As measured, Ti on AlSb has a Schottky barrier for holes of 0.53 eV (p-type). Within r²SCAN+rVV10 with HSE06 band edges, a film of hexagonal Ti(0001) on cubic AlSb(110), fit 3 (remark: this method failed a lab check: a barrier's change between two metals on one substrate) is found to have a φ_Bn of 0.822 eV and a φ_Bp of 0.732 eV.

Within r²SCAN+rVV10, P42/mnm IrO2(110) on Amm2 BaTiO3(100) is found to have a smallest cross-interface atomic separation of 1.91 angstrom and an interfacial dipole energy of 0.646 eV.

Within r²SCAN+rVV10 with HSE06 band edges, rhombohedral LaAlO3(0001) deposited on rhombohedral LiCoO2(0001) is found to have a valence band discontinuity ΔE_v (positive if higher in the film) of -1.64 eV and a conduction band discontinuity ΔE_c (positive if higher in the film) of -0.648 eV.

a bilayer with TiNBr on top of PtSe2 was studied in r²SCAN+rVV10, where its interface binding energy equals 12.0 meV/Å², its interface spacing equals 3.48 angstrom and its interface dipole potential step equals -0.0623 eV.

Within r²SCAN+rVV10, the trigonal La2O2S(0001)/hexagonal Sc2O2S(0001) interface is found to have an interface separation energy of 0.954 J m⁻², a smallest cross-interface atomic separation of 2.02 angstrom and an interfacial dipole energy of -1.15 eV.

Within r²SCAN+rVV10, the NbOsS4 bilayer (remark: this method failed a lab check: work of separation) is found to have a separation work of 0.369 J m⁻².

ZnO/Cd0.25Zn0.75O on Cd0.25Zn0.75O(0001) was studied in HSE06+SOC, where its conduction band discontinuity ΔE_c (positive if higher in the second layer) equals -0.472 eV, its computed band gap of the first layer equals 2.47 eV and its computed band gap of the second layer equals 1.91 eV.

Zr5Ge3 on Si(001) was studied in DFT (r2SCAN), where its interfacial energy γ equals 0.444 J m⁻².